Calculated properties

Within DFT (PBE), W3MoSe12 (P4/mmm) is found to have a ΔE_f of 0.2 eV atom⁻¹. Within MACE-MPA-0 (machine-learned potential), ordered CoGe0.5Si0.5 (P21/m) is found to have a ΔE_f of -0.4 eV atom⁻¹. Within MACE-MPA-0 (machine-learned potential), LiBiPb2O6 (R3) (remark: without LO-TO splitting) is found to have a highest optical phonon frequency at Γ of 567 cm-1. Within r²SCAN+rVV10, KSbO3 (R-3) is found to have a m_e* of 0.44 mₑ. ordered Sc0.5In0.5N (P3m1) was studied in DFT (PBEsol), where its lowest Γ-point phonon frequency excluding acoustic modes (imaginary reported as negative) equals 121.8 cm-1, its direction-averaged optical dielectric constant equals 6.930 and its isotropically averaged refractive index n(λ → ∞) equals 2.632. Within rigid-ion Morse (force field), Sr2ZrSnO6 (Pmm2) (remark: doubtful) is found to have a bulk modulus K of 168 GPa. NaH2N (I-4) was studied in DFT (PBEsol), where its m_e* equals 0.47 mₑ. HfTi3AlN3 (P-3m1) (under uniaxial strain of +2.4% in the [0001] direction) was studied in DFT-LDA, where its energy difference ΔE with respect to the unstrained lattice equals 6.321 meV/atom and its tension-positive uniaxial stress equals 7.377 GPa. cubic Li3Bi was studied in PBE+D3(BJ), where its calculated E_g equals 0.3 eV. As measured, it has a band gap of 0.7 eV (thermal gap). SnZrO3 (Pm-3m) was studied in DFT (PBE), where its hole effective mass m_h* harmonically averaged over directions equals 0.391 mₑ, its Hill shear modulus equals 75.08 GPa, its Hill-averaged Young's modulus equals 194.2 GPa, its elastic constant C11 equals 295.3 GPa and its elastic constant C12 equals 87.27 GPa. Within DFT (PBEsol), AuIn2Sb2 (P-1) (ε_biax = -1.5% in the (001) plane) is found to have a near-Fermi-level density of states (DOS, window half-width ≈ 0.2 eV) of 0.384 states/eV per atom, an energy difference ΔE with respect to the unstrained lattice of 3.423 meV/atom and an avg. in-plane stress (+ = tension) of -1.788 GPa. NbMo3S7Se (P3m1) (at 4 GPa) was studied in GFN1-xTB (tight binding), where its near-Fermi-level density of states (DOS, window half-width ≈ 0.4 eV) equals 0.289 states/eV per atom. InGa2P2As (P3m1) (at 6 GPa) was studied in PET-MAD-S 1.6 (machine-learned potential) (remark: without LO-TO splitting), where its highest optical phonon frequency at Γ equals 388 cm-1. Zr5CAs4 (R-3m) (at 6 GPa) was studied in DFT (PBEsol), where its near-Fermi-level density of states (DOS, window half-width ≈ 0.2 eV) equals 0.415 states/eV per atom. Within DFT (PBEsol), ordered NiGe0.5Si0.5 (P21/m) (at 7.5 GPa) is found to have a longest Si–neighbour distance in the first coordination sphere of 2.358 angstrom and a relative volume variation of -4.043 %. Within DFT (PBEsol), K2PdF4 (I4/mmm) (ε_biax = -2% in the (001) plane) is found to have a near-Fermi-level density of states (DOS, window half-width ≈ 0.2 eV) of 0.255 states/eV per atom. Within DFT (PBEsol), a 2D slab of ZrPtS4 (uniaxial ΔL/L_0 = -1% along the in-plane direction orthogonal to a shortest lattice vector) (remark: without LO-TO splitting) is found to have a highest optical phonon frequency at Γ of 339 cm-1. Rb4GaVF12 (P-3m1) (under uniaxial strain of +1.5% in the [0001] direction) was studied in DFT (PBEsol), where its energy difference ΔE with respect to the unstrained lattice equals 0.110 meV/atom and its tension-positive uniaxial stress equals 0.173 GPa. BaSrNb2O6 (Fm-3m) was studied in MACE-MPA-0 (machine-learned potential), where its lowest Γ-point phonon frequency excluding acoustic modes (imaginary reported as negative) equals -51.07 cm-1. Ba2CoS2Br2 (I4/mmm) (spins alternating (001) planes) was studied in DFT (PBE), where its volume equals 28 Å³ per atom. ordered ZnS0.5Se0.5 (P3m1) was studied in Stillinger-Weber (force field), where its volume equals 21 Å³ per atom. Within r²SCAN+rVV10, BP (P-6m2) is found to have an elastic constant C33 of 25.28 GPa, an elastic constant C44 of 5.24 GPa and a Voigt-Reuss-Hill Poisson ratio ν_VRH of 0.230. In experiments on BP (F-43m), the Poisson's ratio is 0.19. Within PET-OMat-S+D3(BJ) (machine-learned potential), Ag2SnBr6 (Fm-3m) is found to have a ΔE_f of -0.5 eV atom⁻¹. Na2Ni2CS (P4mm) was studied in DFT (PBEsol), where its near-Fermi-level density of states (DOS, window half-width ≈ 0.2 eV) equals 0.449 states/eV per atom. Within PET-OMAD-S (machine-learned potential), rock-salt ZrN (under uniaxial strain of +1.5% in the [001] direction) (remark: without LO-TO splitting) is found to have a highest optical phonon frequency at Γ of 501 cm-1. trigonal Te (P3121) was studied in PET-OMat-S+D3(BJ) (machine-learned potential), where its Hill shear modulus equals 12.42 GPa, its Hill-averaged Young's modulus equals 33.20 GPa, its elastic constant C11 equals 44.69 GPa, its elastic constant C12 equals 20.60 GPa, its elastic constant C13 equals 37.97 GPa and its elastic constant C33 equals 54.25 GPa. In the lab, it shows a shear modulus of 16 GPa (trigonal), a Young's modulus of 39 GPa, a C11 of 32.57 GPa (trigonal, single crystal, 298 K), a C12 of 9 GPa (single crystal, 293 K, ultrasonic), a C13 of 24.9 GPa (trigonal, single crystal, constant electric field) and a C33 of 71.7 GPa (trigonal, single crystal, 298 K). SrSiP2 (P3m1) was studied in r²SCAN+rVV10, where its volume equals 26 Å³ per atom. GaBP2 (P3m1) (ε_biax = +0.8% in the (0001) plane) was studied in HSE06@PBE, where its calculated E_g equals 1.1 eV. Within vdW-DF-cx, HgSb3 (I4/mmm) (on the lattice of HgBi3) is found to have a ⟨v_F⟩ of 9.498 10⁵ m/s. Within MACE-MPA-0+D3(BJ) (machine-learned potential), TlAlSb2 (P-4m2) is found to have a lowest Γ-point phonon frequency excluding acoustic modes (imaginary reported as negative) of 43.67 cm-1. Mo3CrN4 (P-6m2) (-0.8% biaxial strain in the (0001) plane) was studied in optB88-vdW, where its calculated E_g equals 0.0 eV. NbTeF2 (P4/mmm) (ε_biax = +2.4% in the (001) plane) was studied in DFT-LDA, where its volume equals 22 Å³ per atom.